Task: estimate the HSE06-D3(BJ)//r2SCAN+rVV10 result for the etch step (*O)2SiF2 + HCl(g) + NH3(g) → (*O)SiClF2 + *OH + NH3(g) (HCl breaking the Si-O back bond, with NH3 as the proton's relay) on SiO2(0001) (α-quartz, 9.7 geminal SiOH/nm²) (1.44 nm² cell) (remark: r2SCAN+rVV10 missed its lab check on barriers; a higher saddle may lie on the way; the saddle covers only a later part of the step; the saddle covers only part of the step).
Answer: reverse activation energy relative to the adsorbed products 0.21 eV